DFT results

crystal & symmetry & system & method & remark & result \\
\hline
InGaZnO$_{4}$ in the amorphous state & - & Ga atom (bonded to 5 O; 3.77 Å from the defect) at an O vacancy holding one H (charge +1; as H on metal; the missing O was bonded to 1 In and 3 Zn; nearest metals Zn at 1.9 Å, Zn at 2.0 Å, In at 2.0 Å, Zn at 2.8 Å and Zn at 3.3 Å) & r2SCAN meta-GGA & not checked against measurements; a learned potential made the glass; includes a lasting rearrangement of the glass; without the cell's charged background, about 0.2 eV higher per unit of positive charge; with the core hole its sign may differ & initial-state Ga 1s binding energy relative to the average for gallium in the defect-free film -0.22 eV; Ga 1s binding energy shift in the initial-state approximation, relative to the same atom without the defect -0.06 eV \\
intermetallic ZrCuGa & P6$_{3}$/mmc & - & DFT (PBEsol) & not checked against measurements; the lattice has imaginary phonons at 295 K in one or more functionals & Sharvin conductance per unit area through the (0001) plane 0.820 ×10¹⁵ S/m²; Sharvin conductance per unit area through the (10-10) plane 0.633 ×10¹⁵ S/m²; Sharvin conductance per unit area through the (11-20) plane 0.645 ×10¹⁵ S/m²; Sharvin conductance per unit area through the (10-11) plane 0.736 ×10¹⁵ S/m²; direction-averaged specific Sharvin conductance 0.740 ×10¹⁵ S/m² \\
As-site-doped InAs (F-43m) with 6.6×10²⁰ Se atoms per cm³ (3.7% of that sublattice) & - & neutral dopant repeated periodically, cell clamped at the dopant-free r2SCAN+rVV10 lattice, SO coupling ignored & HSE06 on r²SCAN geometries & this method missed its lab check & calculated band gap change of the undoped host at the same electron concentration in a jellium background -0.038 eV \\
metal-insulator-metal stack (monoclinic HfO$_{2}$(001), TaC(001) electrodes) & - & C atom (bonded to 1 Hf at 2.23 Å and 5 Ta at 2.23 to 2.41 Å; in the electrode's outer plane) in a stack & PBEsol ΔSCF on r²SCAN geometries & atoms' shifts narrowly missed their lab check; one small model of the interface & XPS binding energy of C 1s with respect to the Fermi level, calibrated to a single experimental line 283.19 eV; C 1s core-level shift (CLS) with respect to the mean line inside the electrode -0.15 eV; initial-state C 1s binding-energy shift with respect to the average line position in the electrode interior -0.14 eV; C 1s BE shift due to final-state effects, relative to the mean BE inside the electrode -0.01 eV \\
gas-phase reaction Al(C2H5)2(acac) → Al(CH3C(O)CHC(CH2)O)(C2H5) + C2H6 & - & acac: acetylacetonate & PBE0-D3(BJ) & the same calculation in ωB97M-V missed its lab check on main-group barriers & activation enthalpy of an individual reaction step at 298 K 210.9 kJ mol⁻¹; activation entropy at 298 K and 1 bar (one step) -23 J/(mol K) \\
In$_{2}$O$_{3}$ in the amorphous state & - & In atom (bonded to 5 O; 3.42 Å from the defect) at an O vacancy (charge +2; the missing O was bonded to 3 In; nearest metals In at 2.2 Å, In at 2.6 Å, In at 2.7 Å, In at 3.4 Å and In at 3.7 Å) & LAK on r²SCAN geometries & such values missed their lab check, which had only other elements; a learned potential made the glass; includes a lasting rearrangement of the glass & indium-115 quadrupolar coupling C_Q -299 MHz \\
an isolated pair of neutral F and Zr atoms & - & lowest electronic state found, spin-unrestricted & scalar-relativistic r²SCAN & - & excess of α over β electrons at an interatomic distance of 0.15 Å 1; excess of α over β electrons at an interatomic distance of 0.2 Å 1; excess of α over β electrons at an interatomic distance of 0.25 Å 1; excess of α over β electrons at an interatomic distance of 0.3 Å 1; excess of α over β electrons at an interatomic distance of 0.35 Å 1; excess of α over β electrons at an interatomic distance of 0.4 Å 1 \\
Al(CH3CH(CH2)CH3)3 adsorbed on Al-terminated θ-CuAl2(001) precovered with 1.6 dmap per nm² & - & 1.83 nm² cell, dmap: 1-dimethylamino-2-propoxide & r²SCAN+rVV10//rev-vdW-DF2 & the same calculation in rev-vdW-DF2 missed its lab check on clean surfaces; an adsorbed state may be short-lived; only a state on top of the layer, and a chemisorbed one may have been missed; it may split as it lands & chemisorption or physisorption energy (negative if bound) -0.75 eV \\
Mo(110) (clean surface) & - & reaction Mo(CO)6 → Mo(CO)5* + CO* at a full inhibitor layer of 1,2,4-triazole (bound by triazole → C2H3N3*; 2.6 per nm²), 1.54 nm² supercell, gas pressure 10 Pa & transition-state theory on rev-vdW-DF2//r²SCAN+rVV10 & not checked against measurements; from a constrained structure, not a true saddle; the inhibitors move aside, over an unknown barrier; the top may be a constrained point on the way into the layer; with estimated vibrations & Arrhenius activation energy referenced to the adsorbed state at 250 °C 0.17 eV; log10 k$_{fwd}$ (k$_{fwd}$ in s⁻¹, adsorbed reactant) at 250 °C 9.2; log10 of the probability of reaction per gas-surface collision at 250 °C -3.7 \\
α-quartz SiO2(10-10) with 7.6 vicinal silanols per nm² & - & surface O atom (bonded to Si, and to Hf of the adsorbate; 0.5 Å below the adsorbate-free surface's top heavy atom) beside the adsorbed product of the step O-H* + HfCl4 → O-HfCl3* + HCl, adsorbate coverage of 0.76 per nm² & PBEsol ΔSCF on r²SCAN+rVV10 geometries & its lab check passed, but had no case like this; the product may have lower forms & O 1s XPS peak position on a binding-energy scale zeroed at the adsorbate-free surface's vacuum level and calibrated with one measured line 536.91 eV; O 1s relative binding energy (substrate line set to zero) -1.16 eV \\
bare Ru(0001) & - & reaction WF5* → WF4* + F* (further dissociation; following WF6 → WF5* + F*; the grafted W is bonded to three Ru of the surface), 1.01 nm² cell & r²SCAN+rVV10 & not checked against measurements & energy change of the reaction -0.17 eV \\
α-AlF3(01-12) at its fivefold site & - & reaction AlBr* + 2 F* → Al vacancy + AlF2Br(g) at a top Al atom (originally bonded to 5 F), 1.92 nm² cell & HSE06-D3(BJ)//r²SCAN+rVV10 & not checked against measurements; a state may be metastable & desorption energy of the volatile etch product 4.41 eV \\
CH$_{3}$CH$_{2}$CH$_{3}$/γ-TiAl(110) (Al-terminated) & - & - & detailed balance with unit sticking on rev-vdW-DF2 & this method missed its lab check on binding energies & log10 k$_{des}$ (s⁻¹) at 200 °C 12.7; log10 k$_{des}$ (s⁻¹) at 300 °C 13.0; log10 k$_{des}$ (s⁻¹) at 400 °C 13.2 \\
Si₂O≡Si• centre near the interface of SiO$_{2}$ on Si$_{0.75}$Ge$_{0.25}$(001) pseudomorphically strained to Si & - & 0.7 Å into the Si0.75Ge0.25 from interface 2, total charge 0, reaction: Si-H + H′2 → Si-H′ + HH′ & r2SCAN meta-GGA & one path at one site in one model; the same calculation in HSE06 missed its lab check & ΔE$_{IS}$ relative to a lone neutral passivated DB and H$_{2}$ gas 0.73 eV; saddle-point energy measured from the neutral passivated site and a gas-phase H$_{2}$ molecule at infinite separation 2.20 eV \\
Sn at the Cu/TiN coincidence phase boundary with (111) planes facing each other and N-terminated TiN & - & one impurity atom per 0.66 nm², near-coincidence match of 4:3 surface cells, in-plane rotation 30°, misfit accommodated by straining TiN -2.4% and -2.4% & RPBE & not checked against measurements; an idealized interface, with no sites tried inside the TiN & solute binding energy at the most stable site relative to a substitutional site in bulk Cu, negative if bound 0.00 eV \\
the reaction Rh(CH2CHCH2)(CO)2* + O* → Rh(CH2CHCH)(CO)2* + OH* on Rh(211) & - & - & harmonic transition-state theory on RPBE//rev-vdW-DF2 & - & log10 of the forward rate constant in s⁻¹ at 200 °C, per site at unit coverages -2.2; log10 of the forward rate constant in s⁻¹ at 300 °C, per site at unit coverages 0.5; log10 of the forward rate constant in s⁻¹ at 400 °C, per site at unit coverages 2.4; log10 k$_{b}$ (s⁻¹ per site, unit coverages) at 300 °C -0.9 \\
surface reaction CH$_{3}$C(CH)(CH$_{2}$)NH$_{2}$(ads) → CH$_{3}$C(C)(CH$_{2}$)NH$_{2}$(ads) + H(ads) on the Mo/N-terminated (001) plane of β-Mo$_{2}$N & - & - & rev-vdW-DF2 & - & C-H separation at the saddle point for the dissociating bond 1.43 Å; rigid-slab imaginary frequency at the first-order saddle point, given as a positive number 510 cm⁻¹; net Bader charge on the adsorbate in the activated complex -1.13 e; ΔE$_{ZPE}$‡ for the forward reaction -0.12 eV \\
rutile TiO$_{2}$ with 1 Ti replaced by Y and 1 by P in a supercell of 8 formula units & - & stress-free P1 phase, most stable arrangement tested, ideal rutile frame with a ≤ b, single-domain state at fixed strain and 0 K & r²SCAN+rVV10 with PBEsol's Born charges and ε∞ & this method missed its lab check; the cell is polar, so this may be a frozen ferroelectric's response; undoped rutile TiO2 comes out much too soft & dielectric constant along b between fields of ±1 MV/cm 50.2; induced polarisation along the b axis at 1 MV/cm, in the stiffer sense 4.23 μC/cm²; dielectric energy density at 1 MV/cm applied in the less easily polarised sense of the b axis 2.08 J/cm³; b-axis polarization induced by a 1 MV/cm field of the softer polarity 4.48 μC/cm²; ESD at 1 MV/cm along b (softer bias polarity) 2.25 J/cm³ \\
amorphous Al$_{2}$O$_{3}$ film surface with an areal OH density of 7.2/nm² & - & W(CO)6 adsorbed on a full inhibitor layer of aniline (bound by aniline + OH* → C6H6N* + H2O; 4.5 per nm²), less one molecule per cell,, 1.11 nm² supercell, gas pressure 10 Pa & transition-state theory on optB88-vdW//r²SCAN+rVV10 & not checked against measurements; one patch of a glass that a learned potential made; the slab has a lower form; with estimated vibrations & log10(θ) at adsorption-desorption equilibrium for the intact molecule, 250 °C, reactions ignored -7.5 \\
monoclinic (P21/c) Hf0.5Zr0.5O2 with Mg on 9.38% of the cation sites and compensating vacancies on 4.69% of the O sites & - & stress-free, one quasi-random Zr15Hf14Mg3O61 cell & DFT (PBEsol) & not checked against measurements & min(a$_{pc}$, b$_{pc}$, c$_{pc}$) 5.128 Å; intermediate pseudo-cubic cell parameter 5.144 Å; long-axis lattice parameter of the pseudocubic cell 5.279 Å \\
Ta_Al in Al$_{3}$Ta(110) (Al termination, depth 4.0 Å) & - & - & RPBE on rescaled rev-vdW-DF2 geometries & the same calculation in rev-vdW-DF2 missed its lab check on pure metals & Ta_Al defect formation energy with chemical potentials from solid Ta and solid Al 0.86 eV \\
bare Ir(111) & - & Ta atom (bonded to 5 Cl, and to 3 Ir of the surface) of intact adsorbed TaCl5, coverage 0.98 per nm² & RPBE ΔSCF on r²SCAN+rVV10 geometries & not checked against measurements; less sure for a transition metal in a compound & tantalum 4f7/2 core-electron binding energy shift (ΔCEBE) from Ta bonded to 5 Cl in gaseous TaCl$_{5}$, after addition of the work function of the surface without adsorbate -3.75 eV \\
zinc blende SiC & - & Cu$_{C}$ center & HSE06 hybrid DFT & a further charge may be stable; this method missed its lab check & highest stable charge state 3 e \\
rutile (TiO$_{2}$) & - & Fe$_{Ti}$ center, charge 0, spin 2, about D2h symmetry, nucleus: O with 1 Fe at 1.87 Å and 2 Ti at 1.94 to 2.07 Å, 1.87 Å from the atom with the most spin, mean of 4 alike & r²SCAN on HSE06 geometries & - & electric quadrupole interaction constant eQV_zz/h of O-17 -4.29 MHz; integrated spin magnetization in the atom's Voronoi volume 0.071 electrons \\